{"formula": "Cd₂Rh₃Ni", "sg": "R-3m", "case": "(21-31) facet, nonmagnetic calculation", "xc": "DFT-r2SCAN", "surface energy γ [J m-2]": 1.67}